Calculated properties

Task: estimate the r²SCAN+U result for CaV3O(PO4)3 in P21.
Answer: electron effective mass along [010] 28 m_e and electron mass parallel to the a-axis 35 m_e

Q: What does DFT-r2SCAN give for the Sr-Al compound SrAl7 in Fm-3m?
A: The Im ε_inter at ħω = 3 eV is 9.9 and the Im ε_inter at ħω = 5 eV is 2.8.

Task: estimate the r²SCAN+U result for AgMgMnCl6 (silver magnesium manganese chloride) in P-31c.
Answer: formation energy -1.41 eV atom⁻¹

Task: estimate the r²SCAN+U+rVV10 result for Cs2KCu2Br6 (cesium potassium copper bromide) in C2/m.
Answer: formation energy -1.28 eV atom⁻¹

Task: estimate the DFT-r2SCAN result for the Cr-Rh-Pd compound Cr4RhPd in F-43m.
Answer: shear modulus μ 65.8 GPa, Young's modulus 166 GPa, Poisson ratio 0.27, density ρ 8.48 g/cm3, bulk modulus of elasticity 118 GPa and universal anisotropic index 0.02

Q: What does DFT-r2SCAN give for the Ni-Pd compound NiPd3 in P63/mmc?
A: The Drude plasma frequency is 4.51 eV, the RMS Fermi velocity is 3.63 ×10⁵ m/s, the ρ0λ product is 11.4 ×10⁻¹⁶ Ω m², the lowest free-carrier plasma energy is 3.43 eV, the max. plasma freq. is 4.96 eV and the ρλ product along the best axis is 10.2 ×10⁻¹⁶ Ω m².

Q: What does DFT-r2SCAN give for SrMgAu2Si (strontium magnesium gold silicide) in I-4m2?
A: The C_abs/V of a small sphere in water (400–700 nm) is 19 μm²/μm³ and the C_abs/V of a small sphere in water (700–1350 nm) is 6.2 μm²/μm³.

Q: What does r²SCAN+rVV10 give for AgSb2Te3 in Immm?
A: The formation energy is -0.05 eV atom⁻¹.